{"formula": "bare α-Al2O3(0001)", "case": "surface Al atom (bonded to 3 O, and to O of the adsorbate; 0.2 Å above the adsorbate-free surface's top heavy atom) beside intact adsorbed N2O, coverage 0.73 per nm²", "xc": "HSE06 ΔSCF on r²SCAN+rVV10 geometries", "remark": "its calibration, in a metal, may not carry over", "core-level Al 2p3/2 binding energy (from the vacuum level of the adsorbate-free surface, calibrated to one measured line) [eV]": 78.88}
{"formula": "Si (silicon)", "case": "complex formed by a N substitutional and the C interstitial, charge -1, C1 symmetry", "xc": "RPBE at r²SCAN's lattice", "mean distance from N to 3 Si neighbours (for the defect's N, 64-site cell, one k-point) [Å]": 1.783, "mean distance from C to 4 Si neighbours (for the defect's C, 64-site cell, one k-point) [Å]": 1.984}
{"formula": "Ru(0001) slab with an ordered (2×2) overlayer of O adatoms in threefold hcp positions (¼ monolayer)", "case": "F atom (in F3S; bonded to S; one of 3 alike) of reacted SF4 (split into F3S (on Ru) and F (on Ru)), coverage 0.99 per nm²", "xc": "r²SCAN ΔSCF on r²SCAN+rVV10 geometries", "remark": "its lab check passed, but had no case like this; other products may be lower", "core-level F 1s binding energy (from the Fermi level, calibrated to one measured line) [eV]": 686.09}
{"formula": "a free-standing (010) film of 6 cation layers cut from polar orthorhombic (Pca21) HfO2", "case": "polar axis c, at -3% biaxial strain, bare", "xc": "HSE06 on r²SCAN+rVV10 geometries", "remark": "this method missed its lab check; the k-mesh can miss a band edge", "ionisation energy (from the bulk band edge, mean of both faces) [eV]": 8.88}
{"formula": "CH₃CH(CH₂)CH₃(ads) on IrAl(110), mixed Al–Ir termination", "case": "1.02 nm² cell", "xc": "RPBE//rev-vdW-DF2", "remark": "not checked against measurements; the surface itself rearranges; a forced packing, past saturation", "mean formation energy per adsorbate (6.8 per nm², against CH4(g) and H2(g)) [eV]": 5.55}
{"formula": "the reaction AlCl2F* → AlCl2* + F* on Al/Rh-terminated RhAl(110)", "xc": "RPBE//rev-vdW-DF2", "activation barrier from the adsorbed reactant [eV]": 0.63, "energy of the transition state relative to the gas-phase reactant [eV]": -0.52}
{"formula": "NiSi", "sg": "Pnma", "case": "free-standing 0.6 nm diameter [010] nanowire, 8 atoms per repeat, as Ni4Si4", "xc": "r2SCAN", "share of the bulk's bonds lost in the ideal cut (bonds of up to 2.72 Å) [%]": 39, "share of undercoordinated atoms in the ideal cut [%]": 88}
{"formula": "non-crystalline InGaZnO₄ formed by cooling at 270 kelvin per picosecond", "case": "O atom (bonded to 2 In and 1 Zn; 3.63 Å from the defect) at an O vacancy holding one H (charge +1; as H on metal; the missing O was bonded to 2 In and 1 Zn; nearest metals Zn at 1.9 Å, In at 2.1 Å, In at 2.3 Å, Ga at 3.2 Å and Ga at 3.3 Å)", "xc": "r2SCAN", "remark": "not checked against measurements; a learned potential made the glass; without the cell's charged background, about 0.2 eV higher per unit of positive charge; with the core hole its sign may differ", "initial-state O 1s binding-energy shift (relative to its element's mean in the defect-free film) [eV]": -0.32, "initial-state O 1s binding-energy shift (relative to the same atom without the defect) [eV]": 0.09}
{"formula": "amorphous In₂O₃", "case": "In atom (bonded to 5 O; 3.24 Å from the defect) at an O vacancy holding one H (charge +1; as H on metal; the missing O was bonded to 4 In; nearest metals In at 2.2 Å, In at 2.2 Å, In at 2.4 Å, In at 2.6 Å and In at 3.6 Å)", "xc": "HSE06 on r²SCAN geometries", "remark": "such values missed their lab check, which had only other elements; a learned potential made the glass; includes a lasting rearrangement of the glass", "quadrupole coupling C_Q of ¹¹⁵In [MHz]": 213}
{"formula": "a-InGaZnO (In:Ga:Zn = 3:1:2)", "case": "H atom (neighbours Zn at 1.63 Å (which has 3 O), Zn at 1.67 Å (3 O); nearest O at 2.60 and 2.72 Å) at interstitial H (charge -1; as H on metal; nearest metals Zn at 1.6 Å, Zn at 1.7 Å, Ga at 3.1 Å, In at 3.3 Å and In at 3.3 Å)", "xc": "HSE06 on r²SCAN geometries", "remark": "such values missed their lab check, which had only other elements; a learned potential made the glass; usually not the lowest form at this charge", "quadrupole coupling C_Q of ²H [MHz]": 0.064, "field-gradient asymmetry η": 0.54}
{"formula": "methylated amorphous SiO₂ as a model for SiOCH, with 2.8 Si–CH₃ nm⁻² and 1.4 OH nm⁻²", "case": "reaction O-[C3H9Si]* + MoCl5 → O-MoCl4* + [C3H9Si]Cl at a full inhibitor layer of (dimethylamino)trimethylsilane (bound by SiMe3(NMe2) + H* → SiC3H9* + C2H7N; 0.7 per nm²), 1.45 nm² cell, gas at 10 Pa", "xc": "transition-state theory on rev-vdW-DF2//r²SCAN+rVV10", "remark": "not checked against measurements; one patch of a glass that a learned potential made; the slab may have a lower form; with estimated vibrations", "log10 of the net rate per site in s⁻¹, ignoring competing reactions (250 °C)": -14.5, "log10 of the net rate per site in s⁻¹, ignoring competing reactions (400 °C)": -11.5, "log10 of the net rate per site in s⁻¹, ignoring competing reactions (550 °C)": -9.5}
{"formula": "Au diffusion along the Σ5 (310)[001] symmetric tilt grain boundary in fcc Cu", "xc": "RPBE", "remark": "the same calculation in r2SCAN missed its lab check", "migration barrier of the pair of substitutional Au and a vacancy on Cu sites (along [001]) [eV]": 0.81, "migration barrier of the pair of substitutional Au and a vacancy on Cu sites (along [1-30]) [eV]": 0.96, "migration barrier of the Au interstitial or interstitialcy (along [001]) [eV]": 0.94, "migration barrier of the Au interstitial or interstitialcy (along [1-30]) [eV]": 1.10}